First-principles data

ordered In$_{0.75}$Ga$_{0.25}$Te$_{0.5}$Se$_{0.5}$ (Cm) by HSE → calculated band-gap energy 0.84 eV
ordered BiSbSe$_{1.5}$Te$_{1.5}$ (Pm) by HSEsol → calculated band-gap energy 0.34 eV
Al$_3$BN$_4$ (P-43m) by GW (G₀W₀@PBE) → calculated band-gap energy 4.63 eV
LiAg3C2O6 (P1) by HSE06@PBE → calculated band-gap energy 2.30 eV
ordered Mg$_{0.75}$Zn$_{0.25}$S$_{0.5}$Se$_{0.5}$ (Fmm2) by LAK → calculated band-gap energy 3.54 eV
TiCoCuAl (P4mm), (110) surface, 4.0 Å film by GGA-PBEsol → calculated band-gap energy 0.00 eV
LiTiO$_2$, film, in (001) orientation,, thickness t ≈ 8 Å by WC → calculated band-gap energy 0.00 eV
ordered Hf$_{0.75}$Ti$_{0.25}$O$_2$ (010) (Immm), 10.1 Å thick film by GGA-PBEsol → calculated band-gap energy 2.20 eV